1. rhombohedral Fe$_3$Co$_2$ in R-3m: r²SCAN E$_f$ -0.16 eV per atom